DFT results

Within harmonic transition-state theory on r2SCAN+rVV10//rev-vdW-DF2, the reaction CHCHCO* + O* → CCHCO* + OH* on Rh(111) (remark: the same calculation in rev-vdW-DF2 missed its lab check on barriers; the slab's lower magnetic state isn't used) is found to have a log10 of the forward rate constant in site⁻¹ s⁻¹ at 200 °C and unit coverages of -0.6, a log10 of the forward rate constant in site⁻¹ s⁻¹ at 300 °C and unit coverages of 1.8, a log10 of the forward rate constant in site⁻¹ s⁻¹ at 400 °C and unit coverages of 3.5 and a common logarithm of the rate constant of the back reaction in s⁻¹ per site, at 300 °C and unit coverages of 3.2.
Within LAK on r2SCAN geometries, an O atom (bonded to 3 In and 1 Zn; 3.92 Å from the defect) at interstitial H (charge +1; as a hydroxyl; nearest metals Zn at 2.3 Å, In at 2.6 Å, In at 2.8 Å, In at 2.9 Å and Zn at 3.2 Å) in a-InZnO (In:Zn = 1:2) (remark: such values missed their lab check; a learned potential made the glass) is found to have a ¹⁷O QCC (C_Q) of -2.66 MHz.
rutile TiO2 with 2 Al for Ti and 1 O vacancy in 8 formula units (lowest arrangement found, (001) film at 0% biaxial strain, space group Cm, the ideal rutile cell's axes a ≤ b, single domain at 0 K and fixed strain) was studied in GGA-PBEsol (remark: the same calculation in r2SCAN+rVV10 missed its lab check; undoped rutile TiO2 comes out much too soft), where its lowest principal value of the static dielectric constant κ equals 28.2, its principal static dielectric constant ε<sub>2</sub> (ε<sub>1</sub> ≤ ε<sub>2</sub> ≤ ε<sub>3</sub>) equals 29.4 and its largest eigenvalue of the static dielectric tensor equals 78.4.
P at the (11-23)[1-100] symmetric tilt grain boundary in hcp Ru (substituting on the most compressed Ru site, one solute atom per 0.83 nm²) was studied in r²SCAN (remark: this method missed its lab check), where its energy of the segregated solute minus that of the solute on a substitutional site in bulk Ru equals -0.29 eV.